[DFT (r2SCAN)] Sr4Rh2Zn3 in C2/m: C44 = 15.2 GPa, C55 = 20.1 GPa, C66 = 21.6 GPa, C15 = -2.1 GPa, C25 = -5.4 GPa, C35 = 6.3 GPa
[DFT (r2SCAN)] BiCuMg30O32 in P4/mmm, tetragonal: calculated band gap Eg = 1.94 eV
[DFT (r2SCAN)] ZrFeP in P4/nmm, tetragonal: maximum integrated spin magnetization within an atomic sphere = 2.59 Bohr magnetons
[r²SCAN+rVV10 shifted to the HSE06 gap] C16H24Br4N2Zn in P1, triclinic: refractive index at 589 nm in a direction 23° from the a axis = 1.64, refractive index at 589 nm for light polarized at 18° to b = 1.84, refractive index at 589 nm at 21° to the c axis = 1.86